Computed values

monoclinic NiNa4I6F (Cm, no. 8) by r²SCAN+U+rVV10 -> formation energy -1.16 eV per atom
monoclinic VNaCl3 (C2/c, no. 15) by r²SCAN+U -> formation energy -1.77 eV per atom